Simulation summary

Compound, Theory, "d_min(C–Mo), adsorbate C to surface Mo [Å]", "d_min(N–Mo), adsorbate N to surface Mo [Å]", Length of the C–N bond in the adsorbed state [Å], Maximum N-H bond length within the adsorbate [Å]
CNH₂/Mo(321), rev-vdW-DF2, 2.13, 2.26, 1.45, 1.03